Calculated properties

1. amorphous Si3N4 with 4.3 F and 4.3 NH per nm², surface Si atom (bonded to F and 3 N; 2.2 Å below the surface's top heavy atom): r2SCAN+rVV10 (remark: one small patch, and a learned potential made the glass; the surface is metastable, as it has a lower form) bond length Si-F 1.60 Å, shortest bond length Si-N 1.68 Å, longest bond length Si-N 1.70 Å
2. amorphous SiO2 surface with F at an areal density of 4.1 atoms/nm², surface Si atom (bonded to F and 3 O; 1.6 Å below the surface's top heavy atom; one of 4 alike): r2SCAN+rVV10 (remark: one small patch, and a learned potential made the glass; the surface is metastable, as it has a lower form) bond length Si-F 1.57 Å, shortest bond length Si-O 1.61 Å, longest bond length Si-O 1.63 Å